Simulation summary

r2SCAN gives a Ca₃Pt₂In₃(10-10) slab in #189 (19.1 Å film) a γ_surf of 0.92 J/m2.

MEAM (force field) predicts that a gamma′-Ni₃Al(3 1 1) slab in #221 (5.3 Å film) has a γ_surf of 2.08 J/m2.